Calculated properties

With r²SCAN, we obtain for LiMgPtSb (space group F-43m, #216) a theoretical energy gap of 0.00 eV.

Calculations on Sr<sub>2</sub>Cu<sub>3</sub>ZnAs<sub>4</sub> (space group P-4m2, #115) with r²SCAN yield a colour parameter L* of 68, an a* of -3, a b* of -4 and a C* of 5.